{"formula": "MnPd2Ge", "sg": "Fm-3m", "case": "on the lattice of MnCo2Ge", "xc": "PET-OMat-S (machine-learned potential)", "wavenumber of the lowest-lying optical phonon at the Brillouin zone centre (negative if imaginary) [cm⁻¹]": 202.4}
{"formula": "Mg2CdHg2Te5", "sg": "I-4m2, #119", "xc": "MACE-MPA-0 (machine-learned potential)", "wavenumber of the lowest-lying optical phonon at the Brillouin zone centre (negative if imaginary) [cm⁻¹]": 23.44}